Computed values

Compound & Symmetry & Theory & Volume at 300 K with vibrations by HSE06 [Å³ per atom] & Share of the positive part of the expansion at 300 K that modes with a negative Grüneisen parameter cancel, by HSE06 [%] \\
\hline
YRhO3 & Pnma & first-order quasi-harmonic phonons in HSE06 (with r²SCAN's k-mesh correction) & 11.40 & 0.00 \\